Computed values

DFT (PBE) gives monoclinic ordered PdGe<sub>0.5</sub>Si<sub>0.5</sub> (Pm) an average distance from the Pd site to its first coordination shell of 2.687 angstrom.